{"formula": "amorphous silicon aluminum oxynitride (Al/(Si+Al) = 0.2, N/(N+O) = 0.24)", "xc": "r²SCAN", "remark": "a learned potential made the glass", "formation energy per atom [eV/atom]": -2.418}
{"formula": "a-Ge0.32Si0.1Te0.365Se0.215", "xc": "r2SCAN+D3", "remark": "a learned potential made the glass", "formation energy per atom [eV/atom]": -0.053}